K2NaCrH6 (space group Fm-3m) / r2SCAN / mean electron effective mass 0.87 electron masses
Mn2V3O8 (space group C2/m) / r²SCAN+U / mean electron effective mass 7.70 electron masses
As2 Ba6 I3 Rh1 (space group C2/m) / r²SCAN+rVV10 / mean electron effective mass 1.40 electron masses
F6 Pb2 Zn1 (space group P4_2/ncm) / r2SCAN / mean electron effective mass 0.79 electron masses
K2CuMgBr5 (space group Cmc21) / r²SCAN+rVV10 / mean electron effective mass 0.33 electron masses
F12 Ge5 (space group P2_1/c) / r²SCAN+rVV10 / mean electron effective mass 1.90 electron masses
Al1 Ba2 Bi1 Se5 (space group Cmc2_1) / r²SCAN+rVV10 / mean electron effective mass 0.54 electron masses
AlSe (space group R-3m) / r²SCAN+rVV10 / mean electron effective mass 0.45 electron masses
Cs2LiFe(CN)6 (space group Fm-3m) / r2SCAN / mean electron effective mass 3.40 electron masses
Cu2 F8 Gd1 Tl1 (space group I422) / r2SCAN / mean electron effective mass 7.00 electron masses
C12H12CoS (space group C2) / r²SCAN+rVV10 / mean electron effective mass 6.40 electron masses
C13H12ClN3O4 (space group C2/c) / r²SCAN+rVV10 / mean electron effective mass 10.00 electron masses
C8H7FO2 (space group P2_1/c) / r²SCAN+rVV10 / mean electron effective mass 6.70 electron masses
Cs1 H6 K2 Mn1 (space group I4/mmm) / r2SCAN / mean electron effective mass 0.99 electron masses
Bi2 Po2 Se1 (space group R-3m) / r²SCAN+rVV10 / mean electron effective mass 0.06 electron masses
F3 Mg1 Na1 (space group Pm-3m) / r2SCAN / mean electron effective mass 0.56 electron masses